Simulation summary

compound  space group  case  method  remark  result
Cr4Al  I4/m  (110) surface, 18.1 Å film  DFT-PBEsol  -  vacuum work function 3.97 eV
tetragonal CaZnPtGe$_2$  I$\bar{4}$m2, No. 119  Cd$_{\mathrm{Ca}}$, site fraction 1/5  DFT-HSE06  doubtful: it includes the strain energy of another functional's geometry  energy of substitution 2.81 eV
tetragonal Ti$_4$VGa$_3$  I4/mmm, No. 139  -  DFT-r2SCAN  -  cell length a 4.380 Å; c 12.79 Å
rhombohedral Ba$_2$GaAl  R3m, No. 160  neutral v$_{\mathrm{Ga}}$, supercell size: 28 atoms, reference: pure elements  optB88-vdW  doubtful: it includes the strain energy of another functional's geometry  energy of formation 2.06 eV
tetragonal ZrTa$_3$Nb$_4$  P4/mmm, No. 123  Ti$_{\mathrm{Zr}}$, site fraction 1/4  DFT-r2SCAN  -  density of states N(E) averaged over approximately E$_F$ ± 0.4 eV 1.435 states/eV per atom
trigonal Cd$_5$ZnTe$_6$  P31m, No. 157  (10$\bar{1}$0) face, 6.8 Å slab  DFT-HSE06  -  theoretical direct band gap 2.565 eV
tetragonal V$_3$Mn$_2$Co  P4/mmm, No. 123  (110) face, 8.1 Å slab  GAM  doubtful  magnetic moment 0.22 Bohr magnetons per atom
monoclinic Ru$_6$Al$_5$P  C2/m, No. 12  Zn$_{\mathrm{Al}}$ (site 2 of 3), site fraction 1/10  DFT-HSE06  doubtful: it includes the strain energy of another functional's geometry  energy of substitution 2.10 eV
intermetallic DyAg2In  Fm-3m, No. 225  -  DFT-r2SCAN  -  theoretical bandgap energy 0.00 eV
tetragonal Cs$_2$PbCl$_2$Br$_2$  I4/mmm, No. 139  (100) face, 8.4 Å slab  DFT-HSE06  -  average nearest-neighbor distance 3.086 Å; slab thickness between the outermost nuclei 5.748 Å; minimum interatomic distance 2.758 Å
Mg2Cd5STe6  Cm  neutral Te vacancy (site 1 of 6), 28-atom cell, from the pure elements  SevenNet-l3i5 (machine-learned potential)  -  energy of formation 2.59 eV
Heusler ScPd$_2$Al  Fm$\bar{3}$m, No. 225  -  mBEEF  -  density of states N(E) averaged over approximately E$_F$ ± 0.2 eV 0.440 states/eV per atom; mean carrier speed at the Fermi energy 6.919 10⁵ m/s
monoclinic InGa$_2$As$_2$Sb  Cm, No. 8  (010) face, 8.4 Å slab  DFT-r2SCAN  -  surface energy σ 0.57 J m⁻²
2H-vanadium diselenide  -  -  rev-vdW-DF2+SOC  -  density of states N(E) averaged over approximately E$_F$ ± 0.2 eV 0.445 states/eV per atom; largest on-site spin moment 0.912 μB; max. abs. orbital moment on a single atom 0.003 μB
RuZn3  -  (100) film, about 7 Å thick, with Ag for the outermost Zn  DFT-PBEsol  -  magnetic moment 0.15 Bohr magnetons per atom
tetragonal NbW$_2$Ge$_2$Si$_4$  I4mm, No. 107  (110) face, 4.6 Å slab  BLYP  -  vacuum work function 3.96 eV
orthorhombic MgCd$_2$O$_3$  Cmc2$_1$, No. 36  (100) face, 5.3 Å slab  DFT-PBEsol  -  theoretical bandgap energy 1.30 eV
scheelite-type LuVO4  I41/a  Ca substituting for Lu, 1 in 4  DFT-PBEsol  -  total magnetic moment per cell 0.920 μB; largest on-site spin moment 0.083 μB
TiCu2Ge  P4/mmm  Si substituting for Ge, 25% Si  r2SCAN+D3(BJ)-ATM+SOC  -  density of states N(E) averaged over approximately E$_F$ ± 0.4 eV 0.538 states/eV per atom
monoclinic CuI$_2$O$_6$  P2$_1$/m, No. 11  neutral v$_{\mathrm{O}}$ (site 3 of 4), 36 atoms/cell  r2SCAN+D3(BJ)  -  avg. 1NN radial relaxation around the defect (+ outward, − inward) -0.176 Å; greatest distance moved by any host atom 0.339 Å
trigonal YPdZn  P31m, No. 157  Ga$_{\mathrm{Zn}}$, site fraction 1/9  DFT-HSE06  -  density of states N(E) averaged over approximately E$_F$ ± 0.4 eV 0.544 states/eV per atom
orthorhombic TiNbO$_4$  Pmma, No. 51  (100) face, 5.8 Å slab  DFT (LDA)  -  density of states N(E) averaged over approximately E$_F$ ± 0.2 eV 0.446 states/eV per atom; largest on-site spin moment 0.001 μB
YWN3  C2/c  (001) surface, 5.8 Å film  TM  -  CBM depth below vacuum 3.43 eV
VPtB  Cmcm  (001) surface, 5.8 Å film  DFT-r2SCAN  -  density of states N(E) averaged over approximately E$_F$ ± 0.2 eV 0.721 states/eV per atom